Simulation summary

BaScPuO6 (P-31c, #163)
functional: r2SCAN+U
size of the Sc NMR quadrupolar coupling C_Q: 7.93 MHz
highest zero-field quadrupole resonance frequency of the Sc nuclei: 1.70 MHz
electric field gradient V_zz at O: 4.80 ×10²¹ V/m²
η of the EFG at O: 0.02
size of the O NMR quadrupolar coupling C_Q: 2.97 MHz
highest zero-field quadrupole resonance frequency of the O nuclei: 0.891 MHz